{"formula": "MnFePtNi5", "sg": "Immm", "case": "Co substituting for Pt, 1 in 4", "xc": "PBEsol", "ΔE_sub [eV]": 0.46}
{"formula": "SrBiO2Br", "sg": "Cmcm", "case": "(100)-oriented surface, 5.9 Å film", "xc": "HSE06", "calculated Eg^dir [eV]": 3.573}